Q: What does r2SCAN0 give for Au2O4Sr in I4_1/a?
A: The computed Eg is 4.37 eV.

Q: What does HSE06 give for Ga4Se7Sr in Pc?
A: The computed Eg is 2.63 eV.

Q: What does r2SCAN give for Cu2ZnIn2S5 in Cm?
A: The computed Eg is 0.32 eV.

Task: estimate the r2SCAN+rVV10 result for AlInTe4Zn in P2/m.
Answer: computed Eg 0.77 eV

Task: estimate the r2SCANh result for Ge2O6Ti in P4_2/mnm.
Answer: computed Eg 2.93 eV

Task: estimate the G0W0 with spin-orbit coupling result for Ca3Bi2Te6 in R-3m.
Answer: computed Eg 0.79 eV

Task: estimate the r2SCAN result for GeLaO6Sb in P312.
Answer: computed Eg 4.45 eV

Q: What does HSE06 give for Cl2Li5N in R-3m?
A: The computed Eg is 3.08 eV.

Task: estimate the HSE06 result for Cr4FeMgO8 in F-43m.
Answer: computed Eg 2.72 eV

Task: estimate the r2SCAN+rVV10 result for Al2SnTe in I-42d.
Answer: computed Eg 1.34 eV

Task: estimate the r2SCAN+rVV10 result for Ca2Pd3 in R-3m.
Answer: computed Eg 0.00 eV

Q: What does HSE06 give for OPdY3 in Pnma?
A: The computed Eg is 0.00 eV.

Q: What does HSE06 give for AgInSeS in I212121?
A: The computed Eg is 1.23 eV.

Task: estimate the rev-vdW-DF2 result for Al4C2SSe in P3m1.
Answer: computed Eg 2.41 eV

Task: estimate the HSE06 result for NaTaN2 in Fd-3m.
Answer: computed Eg 0.95 eV

Task: estimate the G0W0 with spin-orbit coupling result for O5Si2Sr in C2/c.
Answer: computed Eg 7.87 eV

Task: estimate the HSE06 result for Cl4CuIn in P-42c.
Answer: computed Eg 2.87 eV

Q: What does r2SCAN give for SbO(PO4) in C2/c?
A: The computed Eg is 3.70 eV.

Q: What does HSE06+D3 give for orthorhombic S2Si?
A: The computed Eg is 3.75 eV.

Task: estimate the HSE06 result for AlNO2Zn2 in Cmc2_1.
Answer: computed Eg 3.31 eV

Task: estimate the r2SCAN+U result for MgScTi(PO4)3 in R3c.
Answer: computed Eg 3.11 eV

Q: What does rev-vdW-DF2 give for AsBi3Te6 in R3m (remark: without spin-orbit coupling)?
A: The computed Eg is 0.17 eV.

Q: What does HSE06 give for Bi3O2S3 in C2/m?
A: The computed Eg is 0.93 eV.

Task: estimate the r2SCANh result for BaO12Se4Y2 in P-1.
Answer: computed Eg 5.65 eV